First-principles data

Mo<sub>2</sub>N in I4<sub>1</sub>/amd, No. 141, Al randomly substituted for Mo, c = 3.1/100 per lattice site, or 5% relative to Mo sites only, static ions, directional average / PBEsol + Kubo-Greenwood (remark: not checked against measurements; the perfect host distorts too; even the perfect host changes shape in PBEsol, so it may not keep this structure) / residual resistivity ρ<sub>0</sub> 71.0 μΩ-cm / ratio of residual resistivity ρ<sub>0</sub> to defect content 23 μΩ cm per % of sites